First-principles data

orthorhombic Ca2Sn(100) contacted by fcc Pt(111) by r2SCAN+rVV10 with HSE06 band edges (remark: this method failed a lab check: a barrier's change between two metals on one substrate) → electron barrier 0.269 eV, hole barrier 0.111 eV
chalcopyrite CuInTe2(103) contacted by hexagonal La(0001) by r2SCAN+rVV10 with HSE06 band edges (remark: this method failed a lab check: a barrier's change between two metals on one substrate) → electron barrier 0.172 eV, hole barrier 0.660 eV
interface between W(110) and MgAl2O4(001) by r2SCAN+rVV10 with HSE06 band edges → electron barrier 3.09 eV
cubic CrN(100) contacted by tetragonal TiAl(001) by r2SCAN+rVV10 with HSE06 band edges (remark: this method failed a lab check: a barrier's change between two metals on one substrate) → electron barrier 0.328 eV, hole barrier 1.29 eV
W(110) on In2O3(0001) (corundum structure) by r2SCAN+rVV10 with HSE06 band edges → electron barrier -1.15 eV
WSi2–Ge(111) interface by r2SCAN with HSE06 band edges → electron barrier 0.736 eV, hole barrier -0.0832 eV
skutterudite IrAs3(110) contacted by cubic AuZn(110) by r2SCAN+rVV10 with HSE06 band edges (remark: this method failed a lab check: a barrier's change between two metals on one substrate) → electron barrier 1.06 eV, hole barrier -0.335 eV
rhombohedral KNdS2(10-14) contacted by hexagonal TaS2(0001) by r2SCAN+rVV10 with HSE06 band edges (remark: this method failed a lab check: a barrier's change between two metals on one substrate; 4f levels left out) → electron barrier 2.72 eV, hole barrier 0.352 eV
orthorhombic antiperovskite Sr3SiO(100) contacted by fcc Au(110) by r2SCAN+rVV10 with HSE06 band edges (remark: this method failed a lab check: a barrier's change between two metals on one substrate) → electron barrier 0.780 eV, hole barrier -0.0968 eV
antifluorite Be2C(111) contacted by cubic TiC(100) by r2SCAN+rVV10 with HSE06 band edges (remark: this method failed a lab check: a barrier's change between two metals on one substrate) → electron barrier 1.57 eV, hole barrier 0.338 eV
monoclinic As2Te3(100) contacted by tetragonal MoO2(100) by r2SCAN+rVV10 with HSE06 band edges (remark: this method failed a lab check: a barrier's change between two metals on one substrate) → electron barrier 0.626 eV, hole barrier 0.0395 eV
post-perovskite CaPtO3(010) contacted by tetragonal TiAl3(101) by r2SCAN+rVV10 with HSE06 band edges (remark: this method failed a lab check: a barrier's change between two metals on one substrate) → electron barrier 0.600 eV, hole barrier 2.51 eV
NbN(100)/SnO monolayer by r2SCAN+rVV10 with HSE06 band edges (remark: the sheet didn't stay whole; this method failed a lab check: a barrier's change between two contacts, against spectra) → electron barrier 1.42 eV, hole barrier 2.57 eV
HfO2(001) [Pbca] contacted by monoclinic Nb2Se3(10-1) by r2SCAN+rVV10 with HSE06 band edges (remark: this method failed a lab check: a barrier's change between two metals on one substrate) → electron barrier 1.81 eV, hole barrier 4.20 eV
Zn(10-10)/ZrS2 monolayer by r2SCAN+rVV10 with HSE06 band edges (remark: this method failed a lab check: a barrier's change between two contacts, against spectra) → electron barrier 0.313 eV, hole barrier 1.67 eV
rhombohedral NiCl2(0001) contacted by fcc Au(111) by r2SCAN+rVV10 with HSE06 band edges (remark: this method failed a lab check: a barrier's change between two metals on one substrate) → electron barrier 1.21 eV, hole barrier 3.03 eV